DFT results

ωB97M-V//r2SCAN+rVV10 run on methylated a-SiO₂ representing SiOCH, with surface densities of 2.8 nm⁻² for Si-CH₃ and 1.4 nm⁻² for OH, MoF6 adsorbed, 1.45 nm² surface unit cell (remark: not checked against measurements; one patch of a glass that a learned potential made; the slab may have a lower form) finished: adsorption energy of the intact molecule, negative when bound = -0.49 eV
r2SCAN+rVV10 run on InGaZnO₄ glass, reaction In-O + H2O → In-OH + H-O of one molecule with one In-O bond, site: one bond selected for low TS energy, length: 2.13 Å, attacked In neighbours: 5 O, leaving O neighbours: 1 Ga + 2 In, angles to the bond at O: 94°, 120° (remark: a learned potential made the glass; other bonds change too; the attacked bond doesn't fully break) finished: ZPVE contribution to the reaction energy ΔEr (w.r.t. the gas-phase reactant and guest-free glass) = 0.13 eV
rev-vdW-DF2 run on bare Pt(111), ordered monolayer of the thiol C12H10S (R-SH → RS* + ½ H2, R = biphenyl-4-yl), 5 molecules per nm², 2 per cell (remark: not checked against measurements) finished: per-molecule reaction energy ΔEr (from the uncoated surface and gaseous reactant, ΔEr < 0 favorable) = -1.68 eV, energy change per unit area on reaction of the gas with the uncoated surface (negative if energy is released) = -8.4 eV/nm², work function of the unfunctionalized surface = 5.99 eV
transition-state theory on optB88-vdW//r2SCAN+rVV10 run on bare Mo(110), reaction Mo(MeCp)(CO)2(NO) → O* + C8H7MoNO2* (Mo(MeCp)(CO)2(NO) = dicarbonyl(methylcyclopentadienyl)(nitrosyl)molybdenum), 1.12 nm² cell, gas at 10 Pa (remark: r2SCAN+rVV10 missed its lab check on sticking probabilities) finished: log10 of the rate constant of the reverse reaction in s⁻¹ at 250 °C = -22.4, base-10 logarithm of the reactive sticking coefficient, 250 °C = 0.0